r2SCAN gives NbRuIrCo in Pmmm a maximum first-shell bond length around niobium of 2.704 Å. HSE06 gives NbO4Sc in C2/m ((001)-plane biaxial strain: +0.8%) a maximum first-shell bond length around niobium of 2.296 Å and an εzz (z normal to the (001) plane) of -0.487 %. r2SCAN gives TaNbV3 in Cm (at 12 GPa) a maximum first-shell bond length around niobium of 3.183 Å and a relative volume change of -5.640 %. PBEsol predicts that Nb in Fddd (at 6 GPa) has a maximum first-shell bond length around niobium of 2.970 Å and a relative volume change of -3.123 %. r2SCAN gives NbTa4W in C2/m ((010)-plane biaxial strain: +1.6%) a maximum first-shell bond length around niobium of 2.858 Å and an εzz (z normal to the (010) plane) of -1.636 %. PBEsol predicts that N2NbV in Imm2 (+2.4% strain applied along the [001] axis) has a maximum first-shell bond length around niobium of 2.159 Å and a ⟨ε⊥⟩ of -0.502 %. r2SCAN+D3(BJ) predicts that Nb2PdS4Se2 in C2/m (-0.5% strain applied along the [010] axis) has a maximum first-shell bond length around niobium of 2.619 Å and a ⟨ε⊥⟩ of 0.083 %. r2SCAN gives ordered Ta1.5Nb2.5Au in Amm2 (2 GPa) a maximum first-shell bond length around niobium of 3.457 Å and a relative volume change of -1.070 %. r2SCAN gives NbRh5 in Cmmm (+2.4% biaxial strain in the (001) plane) a maximum first-shell bond length around niobium of 2.747 Å and an εzz (z normal to the (001) plane) of -2.224 %. r2SCAN predicts that delta-NbNi3 ((010)-plane biaxial strain: +1.6%) has a maximum first-shell bond length around niobium of 2.648 Å and an εzz (z normal to the (010) plane) of -1.145 %. r2SCAN predicts that fergusonite LaNbO4 in C2/c ((001)-plane biaxial strain: -1.2%) has a maximum first-shell bond length around niobium of 1.920 Å. r2SCAN predicts that Nb7Ta2 in C2/m ((100)-plane biaxial strain: -1%) has a maximum first-shell bond length around niobium of 3.343 Å and an εzz (z normal to the (100) plane) of 1.432 %.